DFT results

SrGaSn in P3m1 by r²SCAN → r2SCAN square-wire resistivity ρ (w = 8 nm, T = 300 K) 107.9 uOhm cm
Li3PtGe2 in I4_1/amd by r²SCAN → r2SCAN square-wire resistivity ρ (w = 8 nm, T = 300 K) 38.5 uOhm cm
Hf2Be2C3 in R-3m by r²SCAN → r2SCAN square-wire resistivity ρ (w = 8 nm, T = 300 K) 52.1 uOhm cm
HfBeGe in P-6m2 by r²SCAN → r2SCAN square-wire resistivity ρ (w = 8 nm, T = 300 K) 75.8 uOhm cm
MgAl3 in Pm-3m by r²SCAN → r2SCAN square-wire resistivity ρ (w = 8 nm, T = 300 K) 13.6 uOhm cm
Hf2HgC in R-3m by r²SCAN → r2SCAN square-wire resistivity ρ (w = 8 nm, T = 300 K) 29.6 uOhm cm
Pt5InAs in P4/mmm by r²SCAN → r2SCAN square-wire resistivity ρ (w = 8 nm, T = 300 K) 47.8 uOhm cm
Hf6NbN7 in R-3 by r²SCAN → r2SCAN square-wire resistivity ρ (w = 8 nm, T = 300 K) 48.5 uOhm cm
CaPt2AuB in P4mm by r²SCAN → r2SCAN square-wire resistivity ρ (w = 8 nm, T = 300 K) 30.2 uOhm cm
CaBeSi in P63/mmc by r²SCAN → r2SCAN square-wire resistivity ρ (w = 8 nm, T = 300 K) 99.8 uOhm cm
Sc4Nb5C4N5 in P-3m1 by r²SCAN → r2SCAN square-wire resistivity ρ (w = 8 nm, T = 300 K) 80.5 uOhm cm
Ti8N7 in Fm-3m by r²SCAN → r2SCAN square-wire resistivity ρ (w = 8 nm, T = 300 K) 58.0 uOhm cm
U2Mo in P6/mmm by r²SCAN → r2SCAN square-wire resistivity ρ (w = 8 nm, T = 300 K) 53.0 uOhm cm
TaBeB in P6_3/mmc by r²SCAN → r2SCAN square-wire resistivity ρ (w = 8 nm, T = 300 K) 50.5 uOhm cm
MgHfGa2 in P4/mmm by r²SCAN → r2SCAN square-wire resistivity ρ (w = 8 nm, T = 300 K) 25.0 uOhm cm
palladium diarsenide in Pnnm by r²SCAN → r2SCAN square-wire resistivity ρ (w = 8 nm, T = 300 K) 38.7 uOhm cm
CoNi3Be4 in Im-3m by r²SCAN → r2SCAN square-wire resistivity ρ (w = 8 nm, T = 300 K) 28.1 uOhm cm
CaB4 in P4/mbm by r²SCAN → r2SCAN square-wire resistivity ρ (w = 8 nm, T = 300 K) 62.0 uOhm cm
KNaTaWO6 in R3m by r²SCAN → r2SCAN square-wire resistivity ρ (w = 8 nm, T = 300 K) 40.6 uOhm cm
DyZrB4 in P6/mmm by r²SCAN → r2SCAN square-wire resistivity ρ (w = 8 nm, T = 300 K) 20.6 uOhm cm
rock-salt titanium carbide by r²SCAN → r2SCAN square-wire resistivity ρ (w = 8 nm, T = 300 K) 31.8 uOhm cm
Ti4GeN3 in P6_3/mmc by r²SCAN → r2SCAN square-wire resistivity ρ (w = 8 nm, T = 300 K) 41.7 uOhm cm
Li2RhAs in F-43m by r²SCAN → r2SCAN square-wire resistivity ρ (w = 8 nm, T = 300 K) 50.4 uOhm cm
TiVB4 in P6/mmm by r²SCAN → r2SCAN square-wire resistivity ρ (w = 8 nm, T = 300 K) 21.4 uOhm cm